Si occupying an Al site at the coincidence-site-lattice Σ3 (112)[1-10] symmetric tilt boundary in L1_2 Al3Sc, X_Al substitutional at the GB, distance to GB plane 0.9 Å, one X atom per 1.64 nm² by DFT-r2SCAN (remark: not checked against measurements) => segregation energy relative to a substitutional site in bulk Al3Sc (negative = favorable segregation) -0.30 eV